orthorhombic Cs2SrBr3Cl in No. 71 / r2SCAN+rVV10 / avg. Bader charge (Cs) 0.87 e / avg. Bader charge (Sr) 1.57 e / avg. Bader charge (Br) -0.82 e / avg. Bader charge (Cl) -0.84 e
triclinic KV4(P4O13)(PO4)(P2O7) in No. 2 / r2SCAN+U / avg. Bader charge (K) 0.91 e / avg. Bader charge (V) 2.08 e / avg. Bader charge (P) 3.90 e / avg. Bader charge (O) -1.52 e
tetragonal ScPd5Sn in No. 123 / r2SCAN / avg. Bader charge (Sc) 1.67 e / avg. Bader charge (Pd) -0.48 e / avg. Bader charge (Sn) 0.75 e
CdAu2F12 in C2/c / r2SCAN / avg. Bader charge (Cd) 1.59 e / avg. Bader charge (Au) 2.22 e / avg. Bader charge (F) -0.50 e
Zr4Ni3Ir in Pmm2 / r2SCAN / avg. Bader charge (Zr) 1.52 e / avg. Bader charge (Ni) -1.36 e / avg. Bader charge (Ir) -1.99 e
orthorhombic GaAsO4 in No. 20 / r2SCAN / avg. Bader charge (Ga) 2.03 e / avg. Bader charge (As) 2.90 e / avg. Bader charge (O) -1.23 e
orthorhombic RhSbTe in No. 29 / r2SCAN / avg. Bader charge (Rh) -0.38 e / avg. Bader charge (Sb) 0.44 e / avg. Bader charge (Te) -0.07 e
orthorhombic Mg2GaCrN4 in No. 31 / r2SCAN / avg. Bader charge (Mg) 1.70 e / avg. Bader charge (Ga) 1.62 e / avg. Bader charge (Cr) 1.81 e / avg. Bader charge (N) -1.71 e
hexagonal Mg4Ga3 in No. 176 / r2SCAN / avg. Bader charge (Mg) 1.33 e / avg. Bader charge (Ga) -1.78 e
tetragonal Ti2OsPtSb2 in No. 122 / r2SCAN / avg. Bader charge (Ti) 1.48 e / avg. Bader charge (Os) -1.54 e / avg. Bader charge (Pt) -1.63 e / avg. Bader charge (Sb) 0.11 e
K2NiRh2O6 in C2/m / r2SCAN+U / avg. Bader charge (K) 0.85 e / avg. Bader charge (Ni) 1.33 e / avg. Bader charge (Rh) 1.55 e / avg. Bader charge (O) -1.02 e
Li4TiSnO6 in C2 / r2SCAN / avg. Bader charge (Li) 0.90 e / avg. Bader charge (Ti) 2.32 e / avg. Bader charge (Sn) 2.52 e / avg. Bader charge (O) -1.41 e
CaY5As6 in C2/m / r2SCAN+rVV10 / avg. Bader charge (Ca) 1.42 e / avg. Bader charge (Y) 1.82 e / avg. Bader charge (As) -1.75 e
tetragonal ScZn2Al in No. 123 / r2SCAN / avg. Bader charge (Sc) 1.40 e / avg. Bader charge (Zn) -0.69 e / avg. Bader charge (Al) -0.03 e
hexagonal Nb4C2AsS in No. 187 / r2SCAN / avg. Bader charge (Nb) 1.54 e / avg. Bader charge (C) -1.87 e / avg. Bader charge (As) -1.13 e / avg. Bader charge (S) -1.26 e
LiCoS2 in P-3m1 / r2SCAN / avg. Bader charge (Li) 0.89 e / avg. Bader charge (Co) 0.81 e / avg. Bader charge (S) -0.85 e
AsSBr in P21/c / r2SCAN+rVV10 / avg. Bader charge (As) 0.94 e / avg. Bader charge (S) -0.55 e / avg. Bader charge (Br) -0.39 e
tetragonal Ta14W in No. 136 / r2SCAN / avg. Bader charge (Ta) 0.09 e / avg. Bader charge (W) -1.31 e
orthorhombic Ca2Zn3In5 in No. 72 / r2SCAN / avg. Bader charge (Ca) 1.41 e / avg. Bader charge (Zn) -0.35 e / avg. Bader charge (In) -0.35 e
monoclinic Rb6AuH3Cl2 in No. 12 / r2SCAN+rVV10 / avg. Bader charge (Rb) 0.80 e / avg. Bader charge (Au) -0.78 e / avg. Bader charge (H) -0.77 e / avg. Bader charge (Cl) -0.85 e
tetragonal YPd4Ga2 in No. 136 / r2SCAN / avg. Bader charge (Y) 1.81 e / avg. Bader charge (Pd) -0.58 e / avg. Bader charge (Ga) 0.26 e
monoclinic Rb3Ac2PuS6 in No. 12 / r2SCAN+rVV10 / avg. Bader charge (Rb) 0.80 e / avg. Bader charge (Ac) 2.06 e / avg. Bader charge (Pu) 1.85 e / avg. Bader charge (S) -1.39 e
monoclinic CuZnPdF6 in No. 15 / r2SCAN+U / avg. Bader charge (Cu) 1.44 e / avg. Bader charge (Zn) 1.52 e / avg. Bader charge (Pd) 1.37 e / avg. Bader charge (F) -0.72 e
monoclinic Fe2Ni3Pd4 in No. 12 / r2SCAN / avg. Bader charge (Fe) 0.51 e / avg. Bader charge (Ni) 0.07 e / avg. Bader charge (Pd) -0.30 e